crystal & symmetry & functional & density of states within about 0.4 eV of the Fermi level [states/eV per atom] \\
\hline
Ga5AlN3As3 & P31m & DFT (r2SCAN) & 0.108 \\